Computed values

Q: What does GGA-PBE give for the (100) surface of W3Ge2Si4 (Fmm2) (4.6 Å film) (remark: doubtful: it includes the strain energy of another functional's geometry)?
A: The surface energy σ is 1.9 J m-2.